First-principles data

1. MgTe$_{5}$Zn$_{4}$ [I$\bar{4}$, tetragonal], gap: own, wavelength: 1550, thickness: 500: r2SCAN with independent particles and HSEsol's gap, where absorption reaches 1 per μm photon energy at which the absorption coefficient reaches 1 μm⁻¹ 2.45 eV
2. wurtz-stannite Cu$_{2}$MgSe$_{4}$Si: a fit to the RPA's screening (on r2SCAN's bands) inverse screening radius 1.22 Å⁻¹
3. As$_{3}$Be$_{2}$PSi$_{2}$ [C2, monoclinic]: r2SCAN+rVV10 rigidity modulus 67 GPa, Young's modulus (Y) 161 GPa
4. Mo$_{2}$Ti$_{2}$V [I4/mmm, tetragonal]: r2SCAN formation energy per atom -0.04 eV per atom
5. (1 0 4)-oriented CuNb$_{3}$ surface [P4/nmm, tetragonal]: r2SCAN workfunction 4.44 eV
6. (0001)-oriented ErPm$_{3}$ surface [P6$_{3}$/mmc, hexagonal]: r2SCAN surface energy 1.00 J/m²
7. AlGa$_{3}$U$_{2}$ [P$\bar{6}$m2, hexagonal]: r2SCAN flat-surface solar absorptance 47 %, visible light transmission (VLT) at 10 nm film thickness 22.7 %, LSPR quality factor −ε′/ε″ (λ = 555 nm) 0.00, reflectance (555 nm) 53 %
8. Nb3S2 [I4/mmm]: a learned potential, harmonic, on a structure that the potential relaxed and DFT didn't lowest Γ-point optical phonon frequency from a machine-learned potential (negative if imaginary) 83 cm⁻¹, highest Γ-point phonon frequency without LO-TO splitting (machine-learning potential) 326 cm⁻¹, minimum phonon frequency over cell-doubling q-points with a machine-learned interatomic potential (negative values denote imaginary frequencies) 51 cm⁻¹, most negative phonon frequency (MLIP, 0 if no imaginary modes) 0 cm⁻¹, highest phonon frequency from a machine-learned interatomic potential 344 cm⁻¹, MLIP-predicted mean phonon wavenumber 216 cm⁻¹
9. CuSnZr [Pnma, orthorhombic]: r2SCAN r2SCAN resistivity of a square wire of width 8 nm at room temperature 31.9 uOhm cm
10. Ga$_{4}$Mg$_{2}$O$_{18}$Si$_{5}$ [Cccm, orthorhombic]: r2SCAN bulk modulus 120 GPa
11. Bi$_{2}$CoFeO$_{6}$ [P4mm, tetragonal]: r2SCAN maximum local magnetic moment 3.58 μ_B, volume magnetization μ$_{0M}$ 0.00 T, ferromagnetic stabilization energy relative to the lowest competing magnetic order -198 meV per magnetic atom
12. ThOTe [P4/nmm]: derived from AMSET without the carriers' screening of phonons (r2SCAN's bands fitted to HSE06's, with spin-orbit coupling), and from the phonons' Boltzmann equation (r2SCAN+rVV10) ZT_max (p-type, T = 600 K, κ$_{ph}$ scaled from 300 K) 0.106
13. In3Te4 [R-3m]: r2SCAN+rVV10 formation energy per atom -0.40 eV per atom
14. AlCd$_{4}$Y$_{5}$ [P4/mmm, tetragonal]: r2SCAN magnetic moment 0.00 μ_B/atom
15. Si$_{4}$W$_{3}$ [I4/mmm, tetragonal]: r2SCAN, harmonic lowest optical phonon frequency ω$_{opt}$(Γ) in r2SCAN (< 0 if imaginary) 131 cm⁻¹, r2SCAN frequency of the highest-lying Γ phonon before the LO-TO correction 445 cm⁻¹, lowest r2SCAN vibrational frequency among modes that double the unit cell (negative for an imaginary mode) 73 cm⁻¹, frequency of the leading phonon instability in r²SCAN (negative, 0 if no mode is unstable) 0 cm⁻¹, phonon cutoff frequency from r2SCAN 445 cm⁻¹, average phonon frequency (r2SCAN) 264 cm⁻¹
16. marcasite-type iron diphosphide [Pnnm, orthorhombic]: r2SCAN magnetic moment 0.00 μ_B/atom